DFT-PBEsol gives SrCu (Cmcm, no. 63) a formation energy of -0.03 eV per atom.

hybrid DFT (HSE06) predicts that K2TlSb (Fm-3m, no. 225) has a formation energy of -0.26 eV per atom.

DFT-PBEsol gives ZrTiInC (P-6m2, no. 187) a formation energy of -0.73 eV per atom.

DFT (r2SCAN) gives Mg3Pd (P63/mmc) a formation energy of -0.39 eV per atom.

DFT (r2SCAN) predicts that YSc6Os3 (P4/mmm) has a formation energy of -0.37 eV per atom.

DFT (r2SCAN) predicts that LiBeBO3 (Cc, no. 9) has a formation energy of -2.66 eV per atom.

DFT (r2SCAN) gives Na2As2SeS3 (P1, no. 1) a formation energy of -0.70 eV per atom.

r2SCAN+rVV10 gives NaTlO (C2/m, no. 12) a formation energy of -1.10 eV per atom.